First-principles data

[r²SCAN] cubic yttria (Ia-3), Ge-for-Y substitution paired with a Zr-for-Y substitution, -2 charge state, on two yttrium sites, one coordinated by 6 O at 2.25 to 2.33 Å and the other by 6 O at 2.28 Å: Bader charge of one Y atom 4.8 Å from the defect center = 2.14 e, Bader charge of one Y atom 5.4 Å from the defect center = 2.19 e